rev-vdW-DF2 run on the reaction CCHCCHC* → CCHC* + CHC* on Si-terminated TiSi(210) (axes b < c < a) (remark: the barrier may be too low, as DFT didn't follow the whole path) finished: C–C distance at the transition state (breaking bond) = 2.22 angstrom, magnitude of the TS imaginary frequency with the slab atoms held fixed = 155 cm^-1, Q_ads^TS (Bader, net) = -3.47 e, ZPE correction to the forward barrier = -0.08 eV
rev-vdW-DF2 run on decomposition of surface-bound C2H2 to 2 surface-bound CH fragments on aluminum/scandium-terminated Al3Sc(111) finished: C–C distance at the transition state (breaking bond) = 2.39 angstrom, magnitude of the TS imaginary frequency with the slab atoms held fixed = 398 cm^-1, Q_ads^TS (Bader, net) = -3.08 e, ZPE correction to the forward barrier = -0.10 eV
rev-vdW-DF2 run on the reaction CC(O)CHCO* → OCCHCO* + C* on Ru(10-11) finished: C–C distance at the transition state (breaking bond) = 1.96 angstrom, magnitude of the TS imaginary frequency with the slab atoms held fixed = 417 cm^-1, Q_ads^TS (Bader, net) = -1.38 e, ZPE correction to the forward barrier = -0.08 eV
rev-vdW-DF2 run on surface reaction CH2C(ads) → CH2(ads) + C(ads) on Si-terminated C49-TiSi2(021) (indexed with a < c < b) finished: C–C distance at the transition state (breaking bond) = 2.08 angstrom, magnitude of the TS imaginary frequency with the slab atoms held fixed = 392 cm^-1, Q_ads^TS (Bader, net) = -2.47 e, ZPE correction to the forward barrier = -0.05 eV
rev-vdW-DF2 run on CH2C(O)CHC(CH2)O* dissociation into CH2C(CH)O* and CH2CO* on Ni(111) finished: C–C distance at the transition state (breaking bond) = 2.05 angstrom, magnitude of the TS imaginary frequency with the slab atoms held fixed = 311 cm^-1, Q_ads^TS (Bader, net) = -1.28 e, ZPE correction to the forward barrier = -0.12 eV
rev-vdW-DF2 run on the reaction CCCCC* → CCCC* + C* on Ir(211) finished: C–C distance at the transition state (breaking bond) = 2.01 angstrom, magnitude of the TS imaginary frequency with the slab atoms held fixed = 403 cm^-1, Q_ads^TS (Bader, net) = -1.04 e, ZPE correction to the forward barrier = -0.05 eV
rev-vdW-DF2 run on breakdown of CCC already adsorbed on Al-terminated Al3Ta(110) into C2* and adsorbed C (remark: the surface itself rearranges) finished: C–C distance at the transition state (breaking bond) = 2.02 angstrom, magnitude of the TS imaginary frequency with the slab atoms held fixed = 412 cm^-1, Q_ads^TS (Bader, net) = -4.37 e, ZPE correction to the forward barrier = -0.09 eV
rev-vdW-DF2 run on carbon-depositing step CHC* → CH* + C* on the (111) face of platinum finished: C–C distance at the transition state (breaking bond) = 1.52 angstrom, magnitude of the TS imaginary frequency with the slab atoms held fixed = 175 cm^-1, Q_ads^TS (Bader, net) = -0.39 e, ZPE correction to the forward barrier = -0.01 eV
rev-vdW-DF2 run on reaction (Cp)* → CHCHCHCHCH* on Si-terminated NiSi2(111) finished: C–C distance at the transition state (breaking bond) = 2.45 angstrom, magnitude of the TS imaginary frequency with the slab atoms held fixed = 374 cm^-1, Q_ads^TS (Bader, net) = -1.86 e, ZPE correction to the forward barrier = -0.12 eV
rev-vdW-DF2 run on decomposition of surface-bound C2H4 to 2 surface-bound CH2 fragments on silicon/titanium-terminated Ti5Si3(0001) (remark: the program warned about an electronic state) finished: C–C distance at the transition state (breaking bond) = 2.28 angstrom, magnitude of the TS imaginary frequency with the slab atoms held fixed = 391 cm^-1, Q_ads^TS (Bader, net) = -1.54 e, ZPE correction to the forward barrier = -0.11 eV
rev-vdW-DF2 run on CCHCHCHCCHCHC* dissociation into CCHCHCHC* and CHCHC* on Rh(111) finished: C–C distance at the transition state (breaking bond) = 2.01 angstrom, magnitude of the TS imaginary frequency with the slab atoms held fixed = 490 cm^-1, Q_ads^TS (Bader, net) = -0.94 e, ZPE correction to the forward barrier = -0.08 eV
rev-vdW-DF2 run on the reaction (Cp)* → CHCHCHCHCH* on Si-terminated PtSi(011) (axes b < a < c) finished: C–C distance at the transition state (breaking bond) = 2.33 angstrom, magnitude of the TS imaginary frequency with the slab atoms held fixed = 481 cm^-1, Q_ads^TS (Bader, net) = -0.98 e, ZPE correction to the forward barrier = -0.10 eV
rev-vdW-DF2 run on breakdown of CCCCC already adsorbed on Al-terminated RuAl(100) into CCCC* and adsorbed C (remark: a much lower path may exist) finished: C–C distance at the transition state (breaking bond) = 2.14 angstrom, magnitude of the TS imaginary frequency with the slab atoms held fixed = 281 cm^-1, Q_ads^TS (Bader, net) = -3.43 e, ZPE correction to the forward barrier = -0.06 eV
rev-vdW-DF2 run on reaction cyclo[CCCCHCHCH]* → CCHCHCHCC* on Si-terminated tetragonal WSi2(112) (remark: the barrier may be too low, as DFT didn't follow the whole path) finished: C–C distance at the transition state (breaking bond) = 2.10 angstrom, magnitude of the TS imaginary frequency with the slab atoms held fixed = 152 cm^-1, Q_ads^TS (Bader, net) = -2.69 e, ZPE correction to the forward barrier = -0.12 eV
rev-vdW-DF2 run on surface reaction CHC(ads) → CH(ads) + C(ads) on aluminum-terminated γ-TiAl(110) finished: C–C distance at the transition state (breaking bond) = 2.08 angstrom, magnitude of the TS imaginary frequency with the slab atoms held fixed = 423 cm^-1, Q_ads^TS (Bader, net) = -3.33 e, ZPE correction to the forward barrier = -0.07 eV
rev-vdW-DF2 run on CCCC* dissociation to 2 C2* on the Si termination of NbSi2(10-12) finished: C–C distance at the transition state (breaking bond) = 2.29 angstrom, magnitude of the TS imaginary frequency with the slab atoms held fixed = 352 cm^-1, Q_ads^TS (Bader, net) = -4.30 e, ZPE correction to the forward barrier = -0.08 eV
rev-vdW-DF2 run on decomposition of surface-bound C2H4 to 2 surface-bound CH2 fragments on cobalt/silicon-terminated CoSi(100) finished: C–C distance at the transition state (breaking bond) = 2.05 angstrom, magnitude of the TS imaginary frequency with the slab atoms held fixed = 463 cm^-1, Q_ads^TS (Bader, net) = -1.18 e, ZPE correction to the forward barrier = -0.08 eV
rev-vdW-DF2 run on the reaction CCHC(O)CCHC* → CCHC(C)O* + CHC* on Mo(110) finished: C–C distance at the transition state (breaking bond) = 1.94 angstrom, magnitude of the TS imaginary frequency with the slab atoms held fixed = 247 cm^-1, Q_ads^TS (Bader, net) = -3.20 e, ZPE correction to the forward barrier = -0.07 eV
rev-vdW-DF2 run on CH3CO* dissociation into CH3* and CO* on Co(0001) finished: C–C distance at the transition state (breaking bond) = 1.85 angstrom, magnitude of the TS imaginary frequency with the slab atoms held fixed = 442 cm^-1, Q_ads^TS (Bader, net) = -0.49 e, ZPE correction to the forward barrier = -0.07 eV
rev-vdW-DF2 run on splitting of CH3CH* into CH3* and CH* on the silicon-terminated (021) face of ZrSi2 (c the shortest axis, b the longest) finished: C–C distance at the transition state (breaking bond) = 2.32 angstrom, magnitude of the TS imaginary frequency with the slab atoms held fixed = 418 cm^-1, Q_ads^TS (Bader, net) = -1.50 e, ZPE correction to the forward barrier = -0.10 eV
rev-vdW-DF2 run on surface step CH2CH(ads) → CH2(ads) + CH(ads) on CsCl-structured RuSi(110) with mixed Ru/Si termination finished: C–C distance at the transition state (breaking bond) = 1.97 angstrom, magnitude of the TS imaginary frequency with the slab atoms held fixed = 458 cm^-1, Q_ads^TS (Bader, net) = -1.56 e, ZPE correction to the forward barrier = -0.06 eV
rev-vdW-DF2 run on formation of CH3C(CH3)N* and CH3* from (CH3)3CN* on (10-11)-oriented hexagonal MoSi2 with a terminating Si layer finished: C–C distance at the transition state (breaking bond) = 2.13 angstrom, magnitude of the TS imaginary frequency with the slab atoms held fixed = 425 cm^-1, Q_ads^TS (Bader, net) = -1.24 e, ZPE correction to the forward barrier = -0.12 eV
rev-vdW-DF2 run on CHCCHCC* → CHCC* + CHC* on Al/Co-terminated CoAl(110) finished: C–C distance at the transition state (breaking bond) = 2.17 angstrom, magnitude of the TS imaginary frequency with the slab atoms held fixed = 211 cm^-1, Q_ads^TS (Bader, net) = -2.51 e, ZPE correction to the forward barrier = -0.07 eV
rev-vdW-DF2 run on CH3C* dissociation into CH3* and C* on the Si-terminated IrSi(011) surface (lattice parameters b < a < c) finished: C–C distance at the transition state (breaking bond) = 2.05 angstrom, magnitude of the TS imaginary frequency with the slab atoms held fixed = 412 cm^-1, Q_ads^TS (Bader, net) = -1.44 e, ZPE correction to the forward barrier = -0.09 eV
rev-vdW-DF2 run on CCHCC* dissociation into CHC* and C2* on W(110) finished: C–C distance at the transition state (breaking bond) = 1.80 angstrom, magnitude of the TS imaginary frequency with the slab atoms held fixed = 284 cm^-1, Q_ads^TS (Bader, net) = -2.58 e, ZPE correction to the forward barrier = -0.04 eV
rev-vdW-DF2 run on conversion of star-type C4* to CCC* by loss of C* on the silicon-terminated (110) face of Mo3Si, star-C4: three bare carbon atoms around a fourth (remark: the surface itself rearranges) finished: C–C distance at the transition state (breaking bond) = 1.94 angstrom, magnitude of the TS imaginary frequency with the slab atoms held fixed = 420 cm^-1, Q_ads^TS (Bader, net) = -3.65 e, ZPE correction to the forward barrier = -0.04 eV
rev-vdW-DF2 run on CHC(ads) → CH(ads) + C(ads) on mixed-terminated (Al/Ni) NiAl(110) (remark: the saddle has no imaginary mode on a rigid slab) finished: C–C distance at the transition state (breaking bond) = 2.28 angstrom, Q_ads^TS (Bader, net) = -2.88 e, ZPE correction to the forward barrier = -0.06 eV
rev-vdW-DF2 run on the reaction star-C4* → CCC* + C* on Si-terminated TaSi2(10-12), star-C4: three bare carbon atoms around a fourth (remark: the surface itself rearranges) finished: C–C distance at the transition state (breaking bond) = 1.96 angstrom, magnitude of the TS imaginary frequency with the slab atoms held fixed = 414 cm^-1, Q_ads^TS (Bader, net) = -4.77 e, ZPE correction to the forward barrier = -0.07 eV
rev-vdW-DF2 run on bond scission of adsorbed C2H5 that gives CH3* and CH2* on the Si-terminated (111) surface of CoSi2 finished: C–C distance at the transition state (breaking bond) = 2.09 angstrom, magnitude of the TS imaginary frequency with the slab atoms held fixed = 469 cm^-1, Q_ads^TS (Bader, net) = -0.68 e, ZPE correction to the forward barrier = -0.08 eV
rev-vdW-DF2 run on the reaction CHCHCCHCH* → CHCHC* + C2H2* on Ni-terminated δ-Ni2Si(100) (axes b < a < c) finished: C–C distance at the transition state (breaking bond) = 2.02 angstrom, magnitude of the TS imaginary frequency with the slab atoms held fixed = 156 cm^-1, Q_ads^TS (Bader, net) = -2.34 e, ZPE correction to the forward barrier = -0.08 eV
rev-vdW-DF2 run on CCCCC* → CCC* + C2* on Al/Ir-terminated IrAl(110) finished: C–C distance at the transition state (breaking bond) = 2.02 angstrom, magnitude of the TS imaginary frequency with the slab atoms held fixed = 475 cm^-1, Q_ads^TS (Bader, net) = -2.18 e, ZPE correction to the forward barrier = -0.03 eV
rev-vdW-DF2 run on C2H5* → CH3* + CH2* on N/Ti-terminated TiN(100) finished: C–C distance at the transition state (breaking bond) = 2.19 angstrom, magnitude of the TS imaginary frequency with the slab atoms held fixed = 271 cm^-1, Q_ads^TS (Bader, net) = -0.02 e, ZPE correction to the forward barrier = -0.05 eV